DFT results

Within HSE06 on r²SCAN+rVV10 geometries, a cubic-derived (Fm-3m) HfO$_2$ (100) film with 6 layers of metal ions and vacuum on both sides (with 1 H2O taken up on each face per 25 Å² cell) (remark: not checked against measurements; the film left that phase as it relaxed, and what it became depends on the search) is found to have an excess energy per surface area (mean of both faces, relative to the crystal and free H2O at 0 K) of -0.159 J/m² and an energy relative to the bulk monoclinic (P21/c) phase and free H2O at 0 K of 195.1 meV per cation.
a free-standing (001) film of 8 cation layers cut from polar orthorhombic (Pca21) Hf0.5Zr0.5O2 (polar axis c, Hf and Zr in alternate planes, in-plane lattice relaxed, with areas as cut, bare, faces named by its polarization as cut) was studied in r²SCAN on r²SCAN+rVV10 geometries (remark: not checked against measurements; the film left that phase as it relaxed, and what it became depends on the search), where its excess energy per surface area (mean of both faces, relative to the crystal) equals 1.315 J/m² and its energy relative to the bulk monoclinic (P21/c) phase equals 326.7 meV per cation.
a free-standing (101) film of 8 cation layers cut from polar orthorhombic (Pca21) ZrO2 (polar axis c, with 1 HF taken up on each face per 37 Å² cell) was studied in one-shot HSE06 on r²SCAN+rVV10 orbitals and geometries (remark: not checked against measurements; includes the effect of the field from its faces' net charge; it may have no barrier to the lower form; only metastable), where its excess energy per surface area (mean of both faces, relative to the crystal and free HF at 0 K) equals 0.618 J/m² and its energy relative to the bulk monoclinic (P21/c) phase and free HF at 0 K equals 241.1 meV per cation.